Computed values

With HSE06, we obtain for Ca$_{3}$PbS$_{4}$ [Cmmm] a calculated smallest direct gap of 3.30 eV and a calculated band gap with SOC of 2.92 eV.
With r2SCAN, we obtain for MgInGaS$_{4}$ [P4$_{1}$22] a calculated smallest direct gap of 1.59 eV.
Calculations on BaHgTe$_{2}$ [Pa$\bar{3}$] with HSE06 yield a calculated smallest direct gap of 2.88 eV.
With HSE06, we obtain for K3ScBr6 [C2/c] a calculated smallest direct gap of 4.79 eV and a calculated band gap with SOC of 4.71 eV.